Calculated properties

## Bi2 Pd3 Te2 (P3m1, No. 156)
vdW-DF-cx results
density ρ: 10.14 g/cm³
energy above the convex hull of competing phases: 23 meV/atom
Fermi-level density of states: 0.48 per eV per atom

## Y10Rh3Pd27 (I4), interstitial C
r²SCAN results
binding energy (BE) of one additional C atom: 1.74 eV
relaxation volume Ω_rel of an interstitial carbon atom: 4.0 Å³
Δμ_tot of the cell upon incorporation of a single C atom: -2.37 Bohr magnetons

## YZrSiS2 (P4/nmm), (001) surface, slab: large
r²SCAN results
H adsorption energy (r2SCAN): 0.23 eV
r2SCAN Ead(CO): -0.40 eV
r2SCAN adsorption energy of H relative to that of CO: 0.63 eV

## Ni6 Si1 Ti1 (Fm-3m, No. 225)
r²SCAN results
enthalpy of formation: -0.40 eV/atom